Computed values

| Formula | Symmetry | Theory | Result |
|---|---|---|---|
| tungsten bronze K<sub>2</sub>LaTa<sub>5</sub>O<sub>15</sub> | - | r²SCAN | E<sub>hull</sub> 0.0 meV atom⁻¹; atomisation energy per atom 7.00 eV atom⁻¹; theoretical density 7.26 g/cm^3; heat of formation with spin-orbit effects included -3.172 eV atom⁻¹ |
| Pd14AuGe | Amm2 | r²SCAN | d<sub>NN</sub>(Pd–Ge) 2.73 Å; nearest-neighbour Pd–Pd distance 2.74 Å; d<sub>NN</sub>(Pd–Au) 2.75 Å |
| CuSnSbO<sub>6</sub> | P4<sub>2</sub>nm | HSE | calculated band gap E<sub>g</sub> 2.26 eV |
| Cs<sub>2</sub>HPO<sub>4</sub>·2H<sub>2</sub>O | P2<sub>1</sub>/c | r²SCAN | main component V<sub>zz</sub> of the EFG tensor at P 4.51 ×10²¹ V/m²; electric field gradient asymmetry η at the phosphorus nucleus 0.06 |
| Fr<sub>2</sub>RbScF<sub>6</sub> | Fm-3m | r²SCAN | formation enthalpy -3.54 eV atom⁻¹ |
| NbVMoRu | F-43m | r²SCAN | ⟨V<sub>Bader</sub>⟩(Nb) 13.3 Å3; ⟨V<sub>Bader</sub>⟩(V) 10.4 Å3; ⟨V<sub>Bader</sub>⟩(Mo) 17.2 Å3; ⟨V<sub>Bader</sub>⟩(Ru) 19.1 Å3 |
| RbCrSnTe<sub>3</sub> | P2<sub>1</sub>/m | r2SCAN+rVV10 | saturation magnetization 0.17 T |
| Pb(PF<sub>6</sub>)Br | P1 | r²SCAN | size of the Br NMR quadrupolar coupling C<sub>Q</sub> 173 MHz; Br NQR frequency ν<sub>NQR</sub> (highest line) 87.4 MHz |
| Na<sub>4</sub>O(CO<sub>3</sub>) | P1 | r2SCAN shifted to the HSE06 gap | lowest photon energy with direct absorption coefficient α<sub>dir</sub> ≥ 1 μm⁻¹ 3.40 eV; calculated absorption onset relative to the band gap 0.13 eV; lowest photon energy with direct absorption coefficient α<sub>dir</sub> ≥ 10 μm⁻¹ 4.52 eV; 589 nm absorption coefficient due to k-conserving transitions 0.00 per μm; theoretical maximum power conversion efficiency of a 0.5 μm thick solar cell from direct absorption 1.6 % |
| TiPd<sub>12</sub>Sn<sub>3</sub> | P4/mmm | r²SCAN | plasma frequency 2.36 eV; RMS Fermi velocity 3.83 ×10⁵ m/s; ρ·λ 35.4 ×10⁻¹⁶ Ω m²; ħω_p,min 2.02 eV; largest principal plasma frequency 2.52 eV; resistivity scaling figure of merit ρλ for the best axis 31.9 ×10⁻¹⁶ Ω m² |
| Ni<sub>2</sub>ZnAl<sub>2</sub> | P-3m1 | r²SCAN | D(E<sub>F</sub>) 0.38 per eV per atom |
| Co<sub>2</sub>Ni<sub>5</sub>Cu | Immm | r²SCAN | saturation magnetization 0.96 T; electron spin polarisation at ε<sub>F</sub> -66 % |
| AgGa<sub>2</sub>O<sub>2</sub>(AsO<sub>4</sub>) | C2/c | r2SCAN shifted to the HSE06 gap | lowest photon energy with direct absorption coefficient α<sub>dir</sub> ≥ 1 μm⁻¹ 4.10 eV; calculated absorption onset relative to the band gap 0.93 eV; lowest photon energy with direct absorption coefficient α<sub>dir</sub> ≥ 10 μm⁻¹ 5.46 eV; 589 nm absorption coefficient due to k-conserving transitions 0.00 per μm; theoretical maximum power conversion efficiency of a 0.5 μm thick solar cell from direct absorption 0.4 % |
| C19H24N4O2 | P1 | r2SCAN+rVV10 | K<sub>0</sub> 14 GPa |
| NiAuSn<sub>6</sub> | R-3 | r²SCAN | mean atomic volume 24.0 Å^3/atom |
| CsNaGa<sub>2</sub>I<sub>8</sub> | R-3 | r2SCAN+rVV10 | calculated band gap E<sub>g</sub> 3.10 eV |